Relaxed structures from a DFT study of Mg at the coincidence interface of Ir(111) with Ti-terminated TiN(111)

They can include metastable forms and reference structures, such as a clean host or a free molecule. Learned potentials proposed many of the starting structures, and made any amorphous part.

A slab (Ir96MgN39Ti52, net moment 6.8 μB), relaxed in r2SCAN with the first 42 atoms held:
188
Lattice="10.8748 0 0 -5.4374 9.4178 0 0 0 33.45" pbc="T T F"
N 9.21 0.513 12.511
N 1.273 1.18 12.511
N 4.221 1.892 12.548
N 7.12 2.71 12.548
N -0.82 3.412 12.482
N 2.065 4.091 12.491
N 4.962 4.812 12.548
N -2.931 5.579 12.491
N -0.003 6.277 12.458
N 2.887 7.002 12.482
N 5.82 7.72 12.511
N -2.076 8.417 12.482
N 0.857 9.162 12.491
Ti 2.953 0.66 13.664
Ti 5.983 1.402 13.664
Ti 8.821 2.228 13.664
Ti 0.802 2.857 13.676
Ti 3.657 3.531 13.664
Ti 6.663 4.481 13.664
Ti -1.256 5.127 13.667
Ti 1.619 5.767 13.667
Ti 4.529 6.525 13.664
Ti -3.367 7.29 13.676
Ti -0.372 7.937 13.667
Ti 2.556 8.684 13.676
Ti 5.435 9.417 13.651
Ir -0.034 1.551 15.805
Ir -1.351 3.859 15.848
Ir -0.003 6.277 15.814
Ir 2.764 6.319 15.848
Ir 4.106 8.614 15.805
Ir -4.081 8.667 15.805
Ir -1.423 8.653 15.848
Ir 8.103 1.493 15.865
Ir 2.675 1.649 15.865
Ir 1.406 3.979 15.853
Ir -2.698 6.206 15.853
Ir 5.525 6.271 15.865
Ir 1.283 8.647 15.853
Ir 5.364 1.596 15.988
Ir 6.804 3.847 15.988
Ir 4.135 3.97 15.988
Mg 7.518 0.974 4.247
Ti 10.856 0.002 6.487
Ti 2.932 0.731 6.493
Ti 8.777 2.171 6.549
Ti 0.823 2.9 6.494
Ti 3.764 3.609 6.5
Ti 6.693 4.33 6.496
Ti -1.256 5.059 6.493
Ti 1.681 5.802 6.494
Ti 4.59 6.52 6.493
Ti -3.35 7.243 6.489
Ti -0.412 7.981 6.49
Ti 2.509 8.696 6.546
Ti 5.854 1.447 6.554
N 4.593 0.236 7.617
N 7.526 0.968 7.648
N -0.413 1.688 7.611
N 2.504 2.412 7.607
N 5.433 3.145 7.619
N 8.36 3.87 7.618
N 0.42 4.59 7.603
N 3.346 5.304 7.607
N 6.267 6.03 7.599
N -1.673 6.762 7.596
N 1.248 7.481 7.611
N 4.186 8.208 7.612
N -3.771 8.934 7.595
Ti 9.204 0.485 8.835
Ti 1.253 1.202 8.809
Ti 4.178 1.932 8.833
Ti 7.104 2.664 8.846
Ti -0.837 3.387 8.824
Ti 2.088 4.098 8.811
Ti 5.016 4.824 8.822
Ti -2.935 5.556 8.81
Ti -0.003 6.28 8.805
Ti 2.928 6.992 8.823
Ti 5.85 7.725 8.809
Ti -2.09 8.453 8.812
Ti 0.837 9.173 8.835
N 2.928 0.714 10.064
N 5.854 1.453 10.082
N 8.785 2.181 10.073
N 0.843 2.892 10.057
N 3.763 3.618 10.073
N 6.682 4.352 10.075
N -1.259 5.072 10.052
N 1.669 5.791 10.052
N 4.592 6.517 10.064
N -3.356 7.239 10.055
N -0.425 7.964 10.054
N 2.507 8.698 10.066
N -5.434 9.414 10.063
Ti 4.612 0.233 11.318
Ti 7.543 0.978 11.319
Ti -0.408 1.695 11.296
Ti 2.508 2.391 11.309
Ti 8.361 3.879 11.317
Ti 0.423 4.587 11.307
Ti 3.33 5.3 11.316
Ti 6.251 6.044 11.308
Ti -1.681 6.753 11.306
Ti 1.249 7.491 11.309
Ti 4.168 8.216 11.296
Ti -3.767 8.919 11.292
Ti 5.434 3.138 11.352
Ir 1.344 0.803 18.115
Ir 9.502 0.763 18.116
Ir 0.006 3.152 18.119
Ir -1.343 5.479 18.135
Ir 1.357 5.517 18.135
Ir -2.714 7.833 18.119
Ir -0.025 7.837 18.136
Ir 2.699 7.848 18.119
Ir 5.457 7.848 18.115
Ir 4.033 0.782 18.155
Ir 6.756 0.759 18.152
Ir 5.434 3.138 18.193
Ir 8.176 3.102 18.156
Ir 2.713 3.184 18.151
Ir 4.094 5.53 18.155
Ir 6.833 5.472 18.151
Ir 8.152 0 20.343
Ir -1.349 2.341 20.345
Ir 1.36 2.354 20.343
Ir 0.008 4.705 20.344
Ir -1.369 7.055 20.344
Ir 1.355 7.072 20.345
Ir 4.08 7.079 20.345
Ir 6.795 7.06 20.343
Ir -2.737 9.412 20.345
Ir 5.435 9.417 20.334
Ir 6.797 2.344 20.364
Ir 4.068 2.356 20.364
Ir -2.708 4.693 20.354
Ir 2.723 4.726 20.354
Ir 5.443 4.714 20.364
Ir -0.021 9.413 20.354
Ir -0.001 1.566 22.577
Ir 2.713 1.566 22.578
Ir 5.435 1.566 22.578
Ir 8.159 1.566 22.578
Ir -1.358 3.921 22.571
Ir 1.357 3.922 22.57
Ir 4.074 3.925 22.578
Ir 6.797 3.923 22.578
Ir -2.721 6.278 22.57
Ir -0.002 6.277 22.564
Ir 2.717 6.28 22.571
Ir 5.435 6.282 22.578
Ir -4.083 8.632 22.577
Ir -1.364 8.631 22.571
Ir 1.358 8.632 22.57
Ir 4.078 8.634 22.577
Ir 1.357 0.782 24.786
Ir 4.075 0.782 24.783
Ir 6.795 0.783 24.783
Ir 9.515 0.783 24.787
Ir 0.001 3.138 24.782
Ir 2.717 3.139 24.782
Ir 5.436 3.138 24.784
Ir 8.157 3.137 24.783
Ir -1.359 5.491 24.779
Ir 1.358 5.495 24.779
Ir 4.076 5.495 24.783
Ir 6.796 5.493 24.782
Ir -2.721 7.845 24.782
Ir -0.004 7.846 24.779
Ir 2.716 7.848 24.783
Ir 5.435 7.848 24.787
Ir 8.154 0.001 26.956
Ir -1.359 2.353 26.956
Ir 1.361 2.353 26.956
Ir 4.077 2.352 26.954
Ir 6.796 2.353 26.954
Ir 0.001 4.707 26.952
Ir 2.719 4.708 26.953
Ir 5.436 4.707 26.954
Ir 8.156 4.706 26.953
Ir -1.361 7.06 26.952
Ir 1.358 7.063 26.952
Ir 4.076 7.063 26.956
Ir 6.795 7.06 26.956
Ir -2.72 9.415 26.956
Ir -0.002 9.416 26.953
Ir 5.437 9.417 26.958
